First-principles data

Within r2SCAN+rVV10, MnO8Sn3 (Pmmm) (remark: the crystal is unstable) is found to have an energy to give off O2 of 1.74 eV per molecule.
Within r2SCAN+U, Ba2NbNiO6 (R-3m) (remark: the crystal is unstable) is found to have an energy to give off O2 of 0.72 eV per molecule.
Ba2NiO5Zn (Amm2) was studied in r2SCAN+U (remark: the crystal is unstable), where its energy to give off O2 equals 0.86 eV per molecule.
Within r2SCAN+U, CoO12Rb2Te3 (P4_332) is found to have an energy to give off O2 of 0.92 eV per molecule and a mass that the first step gives off as O2 of 2.0 %.
Within r²SCAN, O5PaV (Pma2) is found to have an energy to give off O2 of 3.80 eV per molecule and a mass that the first step gives off as O2 of 1.5 %.
Within r²SCAN, Tl12Ru12O41 (I-4m2) is found to have an energy to give off O2 of 0.75 eV per molecule and a mass that the first step gives off as O2 of 0.2 %.
Within r2SCAN+U, FeO6Sr2Ti (R-3m) (remark: the crystal is unstable) is found to have an energy to give off O2 of 0.39 eV per molecule.
CuO6PaSr2 (P2_1/c) was studied in r²SCAN (remark: the crystal is unstable), where its energy to give off O2 equals -1.41 eV per molecule.